| formula | symmetry | theory | result |
|---|---|---|---|
| AlGa3P4S12Se4 | P1 | PET-MAD-S 1.6+D3(BJ) (machine-learned potential) | shear modulus (Hill average) 18.42 GPa; Young's modulus (Hill average) 45.33 GPa; highest zone-centre vibration of the computed cell 547.8 cm⁻¹; energy of mixing from AlPS3Se and GaPS3Se in the P1 structure 0.001 meV/atom; Poisson's ratio (Hill average) 0.231; longitudinal speed of sound in a polycrystal 4.066 km/s |
| GaAlIn2Se3Te | Pm | MACE-MPA-0+D3(BJ) (machine-learned potential) | shear modulus (Hill average) 13.13 GPa; Young's modulus (Hill average) 32.71 GPa; highest zone-centre vibration of the computed cell 321.5 cm⁻¹; energy of mixing from In2Ga2Se3Te and In2Al2Se3Te in the Pm structure -0.987 meV/atom; Poisson's ratio (Hill average) 0.245 |
| PdBaP | P63/mmc | MACE-MPA-0 (machine-learned potential) | shear modulus (Hill average) 27.38 GPa; Young's modulus (Hill average) 72.27 GPa; elastic constant C11 118.5 GPa; elastic constant C12 63.31 GPa; elastic constant C13 40.23 GPa; elastic constant C33 90.08 GPa |
| Ga3TiO6 | R3 | MACE-MPA-0 (machine-learned potential) | shear modulus (Hill average) 69.85 GPa; Young's modulus (Hill average) 184.6 GPa; highest zone-centre vibration of the computed cell 563.0 cm⁻¹; energy of mixing from Ga2O3 and Ti2O3 in the R-3c structure 25.24 meV/atom; Poisson's ratio (Hill average) 0.322; longitudinal speed of sound in a polycrystal 6.823 km/s |